DFT results

With rev-vdW-DF2, we obtain for the elementary step CCHCC* → CCCC* + H* at the Al/Ru-terminated (110) surface of RuAl (remark: not checked against measurements) a ΔEr (each adsorbed species calculated separately) of 0.18 eV.